Computed values

Task: estimate the r²SCAN+rVV10 result for the reaction [C6H6N]* + Hf(NMe2)4 → NMe2* + [C6H6N]Hf(NMe2)3 (Hf(NMe2)4 = tetrakis(dimethylamido)hafnium) at a full inhibitor layer of aniline (bound by aniline + OH* → C6H6N* + H2O; 4.2 per nm²), less one molecule per cell, on Cu2O(100) with a bridging OH density of 5.6 nm⁻², as a model of the native oxide on Cu (simulation cell cross-section 1.43 nm²) (remark: not checked against measurements; in the adsorbed product the ligand only bridges to the surface).
Answer: final-state energy with products adsorbed, relative to reactants at infinite separation 1.32 eV